Calculated properties

## Ge at the Σ5 (001) twist GB in fcc Cu, substituting on the most open Cu site, one solute atom per 0.64 nm²
r²SCAN results
remark: this method missed its lab check
segregation energy relative to a substitutional site in bulk Cu (negative = favorable segregation): -0.14 eV